amorphous InGaZnO4, O atom (neighbours Ga at 1.85 Å (which has 4 O), In at 2.05 Å (5 O), Zn at 2.09 Å (5 O); 2.68 Å from the defect) at an O vacancy (charge +2; the missing O was bonded to 1 In, 1 Ga and 1 Zn; nearest metals Ga at 2.3 Å, In at 2.5 Å, Zn at 2.7 Å, Ga at 2.7 Å and Ga at 3.2 Å), 1 eV broadening, energy scale calibrated to ZnO's measured peak; r2SCAN with half a core hole (remark: such values missed their lab check; a learned potential made the glass); photon energy at which the O K-edge absorption cross section first reaches 0.25 Mb: 531.19 eV; centroid energy of the O K-edge absorption spectrum between 528 and 548 eV: 538.80 eV; position of the 1st of 3 absorption peaks at the O K edge: 535.1 eV; E_peak (O K-edge XAS, 2nd of 3 peaks): 539.2 eV; energy position of peak 3 of 3 in the O K-edge absorption spectrum: 543.3 eV